Computed values

GGA-PBEsol gives Sr2Pd3Ag4 (Fmmm) a softest optical mode frequency at q = 0 (negative if unstable) of 34.45 cm^-1. r2SCAN+D3(BJ) predicts that orthorhombic NbMoSe₄ (Pmma) has a ΔH_f of -0.85 eV atom⁻¹. GGA-PBEsol gives monoclinic PtPd₂Ni₆ (C2/m) a theoretical density of 11.70 g/cm^3, an average nearest-neighbor distance of 2.471 angstrom, a lattice parameter a of 10.68 angstrom, a unit-cell edge length b of 3.644 angstrom, a c of 5.821 angstrom and an angle between the a and c axes of the conventional cell of 107.7 deg. r²SCAN gives rhombohedral Ta₆Al₇ (R3̄m) a ΔH_f of -0.31 eV atom⁻¹.